Compound, Space group, Functional, Volume per atom [Å^3/atom]
CdI4K2, P2_1/m, r2SCAN+rVV10, 42